First-principles data

With DFT-PBEsol, we obtain for Cr on Mg's site in MgO (Fm-3m) (charge +1, 3 unpaired electrons) a separation between the chromium atom and each of its 6 nearest oxygen atoms of 2.03 angstrom and a radial force constant k<sub>r</sub> between Cr and each of its 6 nearest O neighbours of 3.8 eV/Å². With DFT-PBEsol, we obtain for Cr replacing In in ZnInGaO<sub>4</sub> (R3m, no. 160) (ordered host lattice, charge-neutral defect, N↑ − N↓ = 3) a separation between the chromium atom and each of its 4 nearest oxygen atoms of 2.04 angstrom, a radial force constant k<sub>r</sub> between Cr and each of its 4 nearest O neighbours of 2.8 eV/Å², a distance from Cr to each of its 5th through 6th closest O neighbors of 2.04 angstrom and a k<sub>stretch</sub>(Cr–O) for the 5th–6th nearest O of 2.6 eV/Å².